Calculations on aluminum replacing germanium or silicon at the interface of C49-TiSi₂(010) on Si₀.₅Ge₀.₅(001) (incorporated dose: 1.62x10^14 at/cm2) with HSE (remark: a nearly equal site gives another shift; an idealized interface; the same calculation in r2SCAN failed its lab check) yield an energy relative to the main interface site (in place of Si, in the interior of Si0.5Ge0.5) of 1.07 eV, an energy relative to the main interface site (in place of Si, in the third atomic layer of Si0.5Ge0.5) of 0.53 eV, an energy relative to the main interface site (in place of Si, in the first atomic layer of Si0.5Ge0.5) of 0.03 eV, an energy relative to the main interface site (in place of Ge, in the first atomic layer of Si0.5Ge0.5) of 0.00 eV and an energy relative to the main interface site (in place of Si, in the interior of C49-TiSi2) of 0.28 eV.
Calculations on interstitial H at the PtSi(001)/Si(001) interface (incorporated dose: 0.84x10^14 at/cm2) with r²SCAN (remark: another sort of site lies lower; an idealized interface; this method failed its lab check) yield an energy relative to the main interface site (as an interstitial, in the interior of Si) of 1.54 eV, an energy relative to the main interface site (as an interstitial, in the interface) of 0.00 eV, an energy relative to the main interface site (as an interstitial, in the interior of PtSi) of 1.44 eV, an energy relative to the main interface site (in place of Pt, in the interior of PtSi) of 0.71 eV and an energy relative to the main interface site (in place of Si, in the interior of PtSi) of 0.67 eV.
With HSE, we obtain for P_Ge or P_Si substitutional defect at the CoSi₂(001)/Si₀.₅Ge₀.₅(001) interface (incorporated dose: 1.62x10^14 at/cm2) (remark: the contact is strongly strained; an idealized interface; the same calculation in r2SCAN failed its lab check) an energy relative to the main interface site (in place of Ge, in the interior of Si0.5Ge0.5) of 1.23 eV, an energy relative to the main interface site (in place of Si, in the third atomic layer of Si0.5Ge0.5) of 0.87 eV, an energy relative to the main interface site (in place of Si, in the first atomic layer of CoSi2) of 0.00 eV and an energy relative to the main interface site (in place of Si, in the interior of CoSi2) of 0.47 eV.
With r²SCAN, we obtain for Ge(001)/TiGe₂(010) heterointerface with Sb atoms occupying Ge sites (incorporated dose: 1.24x10^14 at/cm2) (remark: the contact is strongly strained; an idealized interface; this method failed its lab check) an energy relative to the main interface site (in place of Ge, in the interior of Ge) of 1.12 eV, an energy relative to the main interface site (in place of Ge, in the seventh atomic layer of Ge) of 0.89 eV, an energy relative to the main interface site (in place of Ge, in the third atomic layer of Ge) of 0.41 eV, an energy relative to the main interface site (in place of Ge, in the first atomic layer of Ge) of 0.00 eV, an energy relative to the main interface site (in place of Ge, in the second atomic layer of TiGe2) of 0.03 eV and an energy relative to the main interface site (in place of Ge, in the interior of TiGe2) of 0.38 eV.
With r²SCAN, we obtain for the GeO₂/Ge(001) heterojunction with Al replacing an interfacial Ge atom (incorporated dose: 1.55x10^14 at/cm2) (remark: a nearly equal site gives another shift; energies inside the insulator are largely the cost of charging the slab; a lone dopant may differ; an idealized interface; this method failed its lab check) an energy relative to the main interface site (in place of Ge, in the interior of Ge) of 2.78 eV, an energy relative to the main interface site (in place of Ge, in the sixth atomic layer of Ge) of 2.73 eV, an energy relative to the main interface site (in place of Ge, in the third atomic layer of Ge) of 2.74 eV, an energy relative to the main interface site (in place of Ge, in the first atomic layer of Ge) of 0.53 eV, an energy relative to the main interface site (in place of Ge, in the interface) of 0.00 eV and an energy relative to the main interface site (in place of Ge, in the interior of GeO2) of 0.76 eV.
With r²SCAN, we obtain for Si(001)/TiSi(101) heterointerface with As atoms occupying Si sites (incorporated dose: 1.69x10^14 at/cm2) (remark: a nearly equal site gives another shift; an idealized interface; this method failed its lab check) an energy relative to the main interface site (in place of Si, in the interior of Si) of 0.75 eV, an energy relative to the main interface site (in place of Si, in the seventh atomic layer of Si) of 0.67 eV, an energy relative to the main interface site (in place of Si, in the third atomic layer of Si) of 0.39 eV, an energy relative to the main interface site (in place of Si, in the second atomic layer of Si) of 0.00 eV, an energy relative to the main interface site (in place of Si, in the first atomic layer of Si) of 0.34 eV and an energy relative to the main interface site (in place of Si, in the first atomic layer of TiSi) of 0.10 eV.
Calculations on arsenic replacing silicon at the interface between type-A NiSi₂(111) and Si(111) (incorporated dose: 1.95x10^14 at/cm2) with r²SCAN (remark: an idealized interface; this method failed its lab check) yield an energy relative to the main interface site (in place of Si, in the interior of NiSi2) of 0.87 eV.
Calculations on interfacial Sc occupying Ga or In lattice sites in the In₀.₅Ga₀.₅As/InP(001) heterostructure (incorporated dose: 1.43x10^14 at/cm2) with r²SCAN yield an energy relative to the main interface site (in place of In, in the interior of InP) of 0.01 eV, an energy relative to the main interface site (in place of In, in the seventh atomic layer of InP) of 0.01 eV, an energy relative to the main interface site (in place of In, in the third atomic layer of InP) of 0.00 eV, an energy relative to the main interface site (in place of In, in the first atomic layer of InP) of 0.10 eV, an energy relative to the main interface site (in place of In, in the interior of In0.5Ga0.5As) of 0.32 eV and an energy relative to the main interface site (in place of Ga, in the interior of In0.5Ga0.5As) of 0.17 eV.
Calculations on interfacial O_As in NiAl(001)/GaAs(001) (incorporated dose: 1.56x10^14 at/cm2) with HSE (remark: an idealized interface; the same calculation in r2SCAN failed its lab check on Si and Ge) yield an energy relative to the main interface site (in place of As, in the interior of GaAs) of 2.05 eV, an energy relative to the main interface site (in place of As, in the third atomic layer of GaAs) of 0.75 eV and an energy relative to the main interface site (in place of As, in the first atomic layer of GaAs) of 0.00 eV.
With HSE, we obtain for F_i at the Si₀.₅Ge₀.₅/Si(110) heterointerface (incorporated dose: 1.19x10^14 at/cm2) (remark: the alloy is an ordered stand-in) an energy relative to the main interface site (as an interstitial, in the interior of Si) of 0.06 eV, an energy relative to the main interface site (as an interstitial, in the interface) of 0.00 eV and an energy relative to the main interface site (as an interstitial, in the interior of Si0.5Ge0.5) of -0.01 eV.
With r²SCAN, we obtain for fluorine at an interfacial interstitial position in the NiGe(212)/Ge(001) contact (incorporated dose: 1.55x10^14 at/cm2) (remark: another sort of site lies lower; the contact is strongly strained; an idealized interface; this method failed its lab check) an energy relative to the main interface site (as an interstitial, in the interior of Ge) of 1.29 eV, an energy relative to the main interface site (as an interstitial, in the interface) of 0.00 eV, an energy relative to the main interface site (as an interstitial, in the interior of NiGe) of 2.34 eV and an energy relative to the main interface site (in place of Ni, in the interior of NiGe) of 1.98 eV.
Calculations on C49-TiSi₂(131)/Si(111) interface with B substituted for Si (incorporated dose: 1.3x10^14 at/cm2) with r²SCAN (remark: another sort of site lies lower; an idealized interface; this method failed its lab check) yield an energy relative to the main interface site (in place of Si, in the interior of Si) of 0.60 eV, an energy relative to the main interface site (in place of Si, in the sixth atomic layer of Si) of 0.52 eV, an energy relative to the main interface site (in place of Si, in the third atomic layer of Si) of 0.37 eV, an energy relative to the main interface site (in place of Si, in the first atomic layer of Si) of 0.46 eV, an energy relative to the main interface site (as an interstitial, in the interface) of -0.24 eV and an energy relative to the main interface site (in place of Si, in the second atomic layer of C49-TiSi2) of 0.00 eV.
Calculations on PtSi(001)/Si(001) interface with As substituted for Si (incorporated dose: 0.84x10^14 at/cm2) with r²SCAN (remark: a nearly equal site gives another shift; an idealized interface; this method failed its lab check) yield an energy relative to the main interface site (in place of Si, in the interior of Si) of 0.82 eV, an energy relative to the main interface site (in place of Si, in the seventh atomic layer of Si) of 0.61 eV, an energy relative to the main interface site (in place of Si, in the third atomic layer of Si) of 0.21 eV, an energy relative to the main interface site (in place of Si, in the second atomic layer of Si) of 0.01 eV, an energy relative to the main interface site (in place of Si, in the first atomic layer of Si) of 0.00 eV and an energy relative to the main interface site (in place of Si, in the interior of PtSi) of 1.74 eV.
Calculations on substitutional Te on the P site at the In₀.₅Al₀.₅P/In₀.₅Ga₀.₅P(001) interface (incorporated dose: 1.55x10^14 at/cm2) with HSE yield an energy relative to the main interface site (in place of P, in the interior of In0.5Ga0.5P) of -0.03 eV, an energy relative to the main interface site (in place of P, in the third atomic layer of In0.5Ga0.5P) of 0.00 eV, an energy relative to the main interface site (in place of P, in the first atomic layer of In0.5Ga0.5P) of 0.04 eV and an energy relative to the main interface site (in place of P, in the interior of In0.5Al0.5P) of 0.07 eV.
Calculations on Fe_i at the β-Si₃N₄/Si(111) interface (incorporated dose: 1.95x10^14 at/cm2) with r²SCAN (remark: another sort of site lies lower; energies inside the insulator are largely the cost of charging the slab; an idealized interface; this method failed its lab check) yield an energy relative to the main interface site (as an interstitial, in the interior of Si) of 0.29 eV, an energy relative to the main interface site (as an interstitial, in the interface) of 0.00 eV, an energy relative to the main interface site (in place of N, in the interface) of -0.43 eV, an energy relative to the main interface site (as an interstitial, in the interior of β-Si3N4) of 3.26 eV and an energy relative to the main interface site (in place of N, in the interior of β-Si3N4) of 2.97 eV.
With r²SCAN, we obtain for Ga substituting for Si at the type-B NiSi₂(111)/Si(111) interface (incorporated dose: 1.95x10^14 at/cm2) (remark: an idealized interface; this method failed its lab check) an energy relative to the main interface site (in place of Si, in the interior of Si) of 0.61 eV, an energy relative to the main interface site (in place of Si, in the sixth atomic layer of Si) of 0.61 eV, an energy relative to the main interface site (in place of Si, in the third atomic layer of Si) of 0.57 eV, an energy relative to the main interface site (in place of Si, in the second atomic layer of Si) of 0.56 eV, an energy relative to the main interface site (in place of Si, in the first atomic layer of Si) of 0.47 eV and an energy relative to the main interface site (in place of Si, in the first atomic layer of NiSi2) of 0.03 eV.
Calculations on Cl_i at the GeO₂/Ge(001) heterointerface (incorporated dose: 1.55x10^14 at/cm2) with r²SCAN (remark: another sort of site lies lower; a nearly equal site gives another shift; energies inside the oxide are probably several eV too high; an idealized interface; this method failed its lab check) yield an energy relative to the main interface site (as an interstitial, in the interior of Ge) of 2.01 eV, an energy relative to the main interface site (in place of O, in the interface) of -0.17 eV, an energy relative to the main interface site (as an interstitial, in the interface) of 0.00 eV, an energy relative to the main interface site (as an interstitial, in the interior of GeO2) of 1.08 eV and an energy relative to the main interface site (in place of O, in the interior of GeO2) of 0.13 eV.
Calculations on Bi in place of Ge or Si at the interface of Si0.75Ge0.25 on Si(110) (1.19×10¹⁴ per cm²) with r²SCAN (remark: the alloy is an ordered stand-in) yield an energy relative to the main interface site (in place of Si, in the interior of Si0.75Ge0.25) of 0.04 eV and an energy relative to the main interface site (in place of Ge, in the interior of Si0.75Ge0.25) of 0.01 eV.
With r²SCAN, we obtain for Se in place of Ge or Si at the interface of Si on Si0.75Ge0.25(001) (1.66×10¹⁴ per cm²) (remark: the alloy is an ordered stand-in) an energy relative to the main interface site (in place of Si, in the interior of Si0.75Ge0.25) of 0.09 eV, an energy relative to the main interface site (in place of Ge, in the interior of Si0.75Ge0.25) of 0.00 eV, an energy relative to the main interface site (in place of Ge, in the sixth atomic layer of Si0.75Ge0.25) of 0.00 eV, an energy relative to the main interface site (in place of Ge, in the third atomic layer of Si0.75Ge0.25) of 0.00 eV, an energy relative to the main interface site (in place of Ge, in the second atomic layer of Si0.75Ge0.25) of 0.00 eV and an energy relative to the main interface site (in place of Si, in the first atomic layer of Si0.75Ge0.25) of 0.05 eV.
Calculations on the GaAs/Ge(001) heterojunction with Sn replacing an interfacial Ge atom (incorporated dose: 1.55x10^14 at/cm2) with HSE yield an energy relative to the main interface site (in place of Ge, in the interior of Ge) of 0.19 eV and an energy relative to the main interface site (in place of Ge, in the first atomic layer of Ge) of 0.00 eV.
Calculations on SiO₂/Si(001) rough interface with C substituted for Si (incorporated dose: 1.69x10^14 at/cm2) with HSE (remark: energies inside the oxide are probably several eV too high; a lone dopant may differ; an idealized interface; this method failed its lab check) yield an energy relative to the main interface site (in place of Si, in the interior of Si) of 0.80 eV, an energy relative to the main interface site (in place of Si, in the second atomic layer of Si) of 0.00 eV and an energy relative to the main interface site (in place of Si, in the interior of SiO2) of 6.04 eV.
With r²SCAN, we obtain for In in place of Si at the interface of TiSi(101) on Si(001) (1.69×10¹⁴ per cm²) (remark: an idealized interface; this method failed its lab check) an energy relative to the main interface site (in place of Si, in the interior of Si) of 1.04 eV, an energy relative to the main interface site (in place of Si, in the seventh atomic layer of Si) of 1.00 eV, an energy relative to the main interface site (in place of Si, in the third atomic layer of Si) of 0.76 eV, an energy relative to the main interface site (in place of Si, in the second atomic layer of Si) of 0.39 eV, an energy relative to the main interface site (in place of Si, in the first atomic layer of Si) of 0.09 eV and an energy relative to the main interface site (in place of Si, in the first atomic layer of TiSi) of 0.00 eV.
Calculations on N substituting for Si at the sevenfold-coordinated CoSi₂(001)/Si(001) interface (incorporated dose: 1.69x10^14 at/cm2) with HSE (remark: another sort of site lies lower; the contact is strongly strained; a lone dopant may differ; an idealized interface; the same calculation in r2SCAN failed its lab check) yield an energy relative to the main interface site (in place of Si, in the third atomic layer of Si) of 0.00 eV, an energy relative to the main interface site (in place of Si, in the first atomic layer of Si) of -0.01 eV, an energy relative to the main interface site (in place of Co, in the interface) of -1.97 eV and an energy relative to the main interface site (in place of Si, in the interior of CoSi2) of 2.93 eV.
Calculations on C49-TiSi₂(131)/Si(111) interface with In substituted for Si (incorporated dose: 1.3x10^14 at/cm2) with r²SCAN (remark: a nearly equal site gives another shift; an idealized interface; this method failed its lab check) yield an energy relative to the main interface site (in place of Si, in the interior of Si) of 1.19 eV, an energy relative to the main interface site (in place of Si, in the sixth atomic layer of Si) of 1.13 eV, an energy relative to the main interface site (in place of Si, in the third atomic layer of Si) of 0.44 eV, an energy relative to the main interface site (in place of Si, in the second atomic layer of Si) of 0.00 eV, an energy relative to the main interface site (in place of Si, in the first atomic layer of Si) of 0.36 eV and an energy relative to the main interface site (in place of Si, in the first atomic layer of C49-TiSi2) of 0.03 eV.
Calculations on Si in place of Ga at the interface of Pt(001) on GaAs(001) (1.56×10¹⁴ per cm²) with HSE (remark: a lone dopant may differ; an idealized interface; the same calculation in r2SCAN failed its lab check on Si and Ge) yield an energy relative to the main interface site (in place of Ga, in the interior of GaAs) of 1.93 eV, an energy relative to the main interface site (in place of Ga, in the third atomic layer of GaAs) of 0.84 eV and an energy relative to the main interface site (in place of Ga, in the first atomic layer of GaAs) of 0.00 eV.
Calculations on NiSi(001)/Si(001) interface with As substituted for Si (incorporated dose: 1.12x10^14 at/cm2) with r²SCAN (remark: the contact is strongly strained; an idealized interface; this method failed its lab check) yield an energy relative to the main interface site (in place of Si, in the interior of Si) of 0.84 eV, an energy relative to the main interface site (in place of Si, in the seventh atomic layer of Si) of 0.59 eV, an energy relative to the main interface site (in place of Si, in the third atomic layer of Si) of 0.16 eV, an energy relative to the main interface site (in place of Si, in the second atomic layer of Si) of 0.01 eV, an energy relative to the main interface site (in place of Si, in the first atomic layer of Si) of 0.00 eV and an energy relative to the main interface site (in place of Si, in the interior of NiSi) of 1.08 eV.
Calculations on Sc replacing Al, Ga or In at the interface of In₀.₅Al₀.₅As grown on (001) In₀.₅Ga₀.₅As (incorporated dose: 1.44x10^14 at/cm2) with r²SCAN yield an energy relative to the main interface site (in place of In, in the interior of In0.5Al0.5As) of 0.12 eV and an energy relative to the main interface site (in place of Al, in the interior of In0.5Al0.5As) of 0.03 eV.
Calculations on Si(110)/TiSi(010) heterointerface with Al atoms occupying Si sites (incorporated dose: 1.59x10^14 at/cm2) with r²SCAN (remark: the contact is strongly strained; an idealized interface; this method failed its lab check) yield an energy relative to the main interface site (in place of Si, in the interior of Si) of 1.38 eV, an energy relative to the main interface site (in place of Si, in the fifth atomic layer of Si) of 1.24 eV, an energy relative to the main interface site (in place of Si, in the third atomic layer of Si) of 1.00 eV, an energy relative to the main interface site (in place of Si, in the first atomic layer of Si) of 0.00 eV, an energy relative to the main interface site (in place of Si, in the first atomic layer of TiSi) of 0.22 eV and an energy relative to the main interface site (in place of Si, in the interior of TiSi) of 1.34 eV.
Calculations on S in place of Ge or Si at the interface of Ti5Si3(0001) on Si0.5Ge0.5(111) (1.88×10¹⁴ per cm²) with HSE (remark: another sort of site lies lower; the contact is strongly strained; a lone dopant may differ; an idealized interface; the same calculation in r2SCAN failed its lab check) yield an energy relative to the main interface site (in place of Ge, in the interior of Si0.5Ge0.5) of 3.45 eV, an energy relative to the main interface site (in place of Ge, in the third atomic layer of Si0.5Ge0.5) of 2.12 eV, an energy relative to the main interface site (in place of Si, in the second atomic layer of Ti5Si3) of 0.00 eV and an energy relative to the main interface site (in place of Si, in the interior of Ti5Si3) of 1.58 eV.
Calculations on substitutional Pt on the W site at the WSi₂(110)/Si(111) interface (incorporated dose: 1.95x10^14 at/cm2) with r²SCAN (remark: another sort of site lies lower; the contact is strongly strained; a lone dopant may differ; an idealized interface; this method failed its lab check) yield an energy relative to the main interface site (in place of Si, in the interior of Si) of 0.65 eV, an energy relative to the main interface site (in place of Si, in the first atomic layer of WSi2) of -1.27 eV, an energy relative to the main interface site (in place of W, in the second atomic layer of WSi2) of 0.00 eV and an energy relative to the main interface site (in place of W, in the interior of WSi2) of 1.87 eV.
With r²SCAN, we obtain for Sb-for-Ge/Si substitution at the NiSi₀.₅Ge₀.₅(10-1)/Si₀.₅Ge₀.₅(111) heterointerface (incorporated dose: 1.88x10^14 at/cm2) (remark: a nearly equal site gives another shift; an idealized interface; this method failed its lab check) an energy relative to the main interface site (in place of Ge, in the interior of Si0.5Ge0.5) of 0.94 eV, an energy relative to the main interface site (in place of Si, in the interior of Si0.5Ge0.5) of 0.97 eV, an energy relative to the main interface site (in place of Si, in the sixth atomic layer of Si0.5Ge0.5) of 0.90 eV, an energy relative to the main interface site (in place of Ge, in the third atomic layer of Si0.5Ge0.5) of 0.66 eV, an energy relative to the main interface site (in place of Si, in the first atomic layer of Si0.5Ge0.5) of 0.30 eV and an energy relative to the main interface site (in place of Ge, in the first atomic layer of NiSi0.5Ge0.5) of 0.00 eV.
Calculations on Be substituting for Ge or Si at the Ge/Si(111) heterointerface (incorporated dose: 1.95x10^14 at/cm2) with HSE yield an energy relative to the main interface site (in place of Si, in the interior of Si) of 1.23 eV, an energy relative to the main interface site (in place of Ge, in the second atomic layer of Ge) of 0.00 eV and an energy relative to the main interface site (in place of Ge, in the interior of Ge) of -0.19 eV.